DFT results

When apatite pentacalcium fluoride triphosphate is calculated with r2SCAN, the mean electron mass is 0.55 electron masses.
We ran r²SCAN+rVV10 on RaAg2SnSe4 in I222 and found that its electron density of states mass is 0.27 m_e, its effective density of conduction states at 300 K is 3.6e+18 per cm³, its distance to the next conduction band is 1.60 eV, its hole mass is 0.40 m_e, its hole density of states mass is 0.41 m_e and its effective density of valence states at 300 K is 6.5e+18 per cm³.
We ran r2SCAN on Mg6AuAl2 in No. 189 and found that its calculated band gap is 0.00 eV.
We ran r²SCAN+rVV10 on C4H15N5O5S in No. 2 and found that its energy of formation is -0.57 eV per atom.
We ran r2SCAN on SrPt3In3 in Pmmn and found that its width of hyperbolic range is 0.00 eV and its mean interband ε2 from 800 to 2500 nm is 44.
When RbPtPaTe3 in Cmcm is calculated with r²SCAN+rVV10, the energy above hull is 24 meV/atom, the cohesive energy is 4.57 eV/atom, the density is 7.80 g/cm³ and the formation energy with spin-orbit coupling is -1.006 eV/atom.
When SrRh2Cu4 in No. 139 is calculated with r2SCAN, the site moments (Rh) is 0.57 μB.
When 14H-carborundum is calculated with GW (G₀W₀@r²SCAN), the calculated least direct gap is 4.25 eV, the quasiparticle weight at valence top is 0.80 and the quasiparticle weight at conduction bottom is 0.83. As measured, SiC (cubic, F-43m) has a smallest direct gap of 6.0 eV (300 K).
We ran r2SCAN on ZrTiSb in No. 139 and found that its calculated band gap is 0.00 eV.
When ReAlSi in No. 129 is calculated with r²SCAN + spin-orbit coupling, the valence spin splitting is 0.00 meV, the valence spin splitting coefficient α is 0.00 eV Å, the conduction spin splitting is 0.00 meV and the conduction spin splitting coefficient α is 0.00 eV Å.
When TlCuZrS3 in No. 63 is calculated with r2SCAN, the elastic constant (C11) is 119 GPa, the elastic constant (C12) is 23.2 GPa, the elastic constant (C13) is 19.3 GPa, the elastic constant (C22) is 56.6 GPa, the elastic constant (C23) is 21.7 GPa and the elastic constant (C33) is 146 GPa.
We ran r²SCAN+U on Sr2MnSnO6 in No. 123 and found that its sizes of spin moments (with spin-orbit coupling, Mn) is 2.57 μB.